DFT results

Calculations on AlAsO4 (ATO, 330 K, 4 bar) (Xe, single gas) with r²SCAN-D4 yield a log10 of the Henry coefficient in mmol g⁻¹ bar⁻¹ of 0.303.